Calculated properties

1. SiO2(101) (α-cristobalite, 4.9 single silanols/nm²), reaction O-GaEt2* + H2O2 → O-GaEt(OEt)* + H2O (oxidant's insertion; following O-H* + GaEt3 → O-GaEt2* + C2H6; the grafted Ga is bonded to one O and one OH of the surface), simulation cell of area 1.63 nm²: rev-vdW-DF2//r2SCAN+rVV10 (remark: not checked against measurements) adsorption energy E_ads of the reactant (negative = exothermic) -0.71 eV, ΔE from infinitely separated reactants to infinitely separated products -3.45 eV, reaction energy from separated reactants to separated products at the most favorable site found -3.72 eV, relative energy of the adsorbed product state before desorption (separated reactants = 0) -3.60 eV, energy of desorption of the volatile reaction product 0.15 eV
2. bare Ge(100), with buckled dimers (p(2×2)), reaction SiH(NMe2)3 → SiH(NMe2)2* + NMe2* (dissociative adsorption), 1.28 nm² cell: r2SCAN+rVV10 (remark: not checked against measurements) E_ads before reaction (negative = bound) -1.58 eV, energy change on going from the separated reactants to the product -1.30 eV, reaction energy for the lowest-energy site found, from separated reactants to product -1.62 eV
3. bare Co(0001), reaction SiCl4 → SiCl3* + Cl* (dissociative adsorption), 0.84 nm² cell: RPBE//r2SCAN+rVV10 (remark: not checked against measurements) E_ads before reaction (negative = bound) 0.43 eV, reaction energy for the lowest-energy site found, from separated reactants to product -0.57 eV
4. chlorine-terminated Ge(001)-2×1 surface, reaction Ge2H6(g) + Cl* → GeH3* + GeH3Cl(g) (exchange with a surface group; the two bonds swap partners) at a surface Sn atom next to Ge, surface supercell of 2.56 nm²: RPBE//r2SCAN+rVV10 (remark: not checked against measurements) E_ads before reaction (negative = bound) 0.62 eV